Calculated properties

CdMnTe2 in Cmmm / DFT (LDA) (remark: doubtful) / largest spin moment on one atom: 4.550 μB
TiBiSc2O6 in R3 / DFT-PBE / largest spin moment on one atom: 0.671 μB